{"compound": "gaseous SiI", "system": "name: iodosilylidyne radical", "method": "r2SCAN-D4//ωB97X-D3(BJ)", "adiabatic ionization energy [eV]": 7.35}
{"compound": "gaseous Cu(hfac)", "system": "hfac: hexafluoroacetylacetonato", "method": "PBE0-D3(BJ)", "Cu-O distance (centre to ligand) [Å]": 1.897, "intrinsic atomic orbital charge on the central Cu [e]": 0.76, "Bader charge on the central Cu [e]": 0.74}
{"compound": "the gas-phase reaction AlH2(N(CH3)2) → AlH2(CH3NCH2) + H", "method": "CCSD(T)//PBE0-D3(BJ)", "remark": "not checked against measurements", "reaction enthalpy at 298 K [kJ/mol]": 381.8}
{"compound": "clean (110) facet of Mo", "system": "triisobutylaluminium adsorbed, 1.54 nm² supercell", "method": "r2SCAN+rVV10", "molecular adsorption energy (negative if bound) [eV]": -3.04}
{"compound": "bixbyite In2O3", "space_group": "Ia-3", "system": "interstitial N", "method": "r2SCAN with HSE06 band edges", "remark": "a lower state may be missing; an unsure finite-size correction; the host's gap may be too narrow", "transition level above valence band (+3/+2) [eV]": 0.90, "transition level below conduction band (+3/+2) [eV]": 1.71}
{"compound": "gas-phase ligand exchange Cu(dmap)2 + AlH3 → CuH(dmap) + AlH2(dmap)", "system": "dmap: 1-dimethylamino-2-propoxide", "method": "transition-state theory with Eckart tunneling on PW6B95-D3(BJ)//ωB97X-D3(BJ)", "remark": "not checked against measurements; in ωB97M-V at 300 °C it's limited by collisions, so only an upper bound; overstated, as the saddle lies below the reactants; the pair may be trapped as a complex", "log10 of the rate constant in cm³ molecule⁻¹ s⁻¹ (100 °C, high-pressure limit)": -9.4, "log10 of the rate constant in cm³ molecule⁻¹ s⁻¹ (200 °C, high-pressure limit)": -9.3, "log10 of the rate constant in cm³ molecule⁻¹ s⁻¹ (300 °C, high-pressure limit)": -9.3, "log10 of the rate constant in cm³ molecule⁻¹ s⁻¹ (400 °C, high-pressure limit)": -9.2}
{"compound": "*CH₂NC → *CHNC + *H over Rh(111)", "method": "harmonic transition-state theory on rev-vdW-DF2", "remark": "this method missed its lab check on barriers", "log10 of the forward rate constant in s⁻¹ (200 °C)": 6.0, "log10 of the forward rate constant in s⁻¹ (300 °C)": 7.1, "log10 of the forward rate constant in s⁻¹ (400 °C)": 7.8, "log10 of the backward rate constant in s⁻¹ (300 °C, per site at unit coverages)": 8.2}
{"compound": "the gas-phase dissociative ionization e⁻ + MoOS → MoO⁺ + S + 2 e⁻", "method": "ωB97M-V//ωB97X-D3(BJ)", "remark": "not checked against measurements; a ground state's spin is unsure", "thermochemical threshold energy at 0 K [eV]": 12.18}